Formula	Space group	Method	Remark	Formation energy [eV atom⁻¹]
AlCuLa	P-6m2	rSCAN	-	-0.3
Nb₄Pb₂Ba₃O₁₅	P3m1	MS2	doubtful: it includes the strain energy of another functional's geometry	-2.6
PdTi	P4/nmm	MS2	doubtful: it includes the strain energy of another functional's geometry	-0.5
WAs₂	Pa-3	OFR2	-	0.5
Ca₂TeSO₈	P-4m2	DFT-PBEsol	-	-1.9
Ni5Al	Pmmn	rev-vdW-DF2	doubtful: it includes the strain energy of another functional's geometry	-0.3
Bi₂Hg₃KRb₂	R-3m	MACE-MPA-0 (machine-learned potential)	-	-0.2
NiLaBaPO₆	Cm	DFT-PBEsol	-	-2.4